First-principles data

- dhcp FeH(20-21) surface (P6₃/mmc, #194): r2SCAN γ_surf 1.48 J/m^2
- Cr₄NbC₃(10-17) surface (R-3m, #166): r2SCAN γ_surf 2.10 J/m^2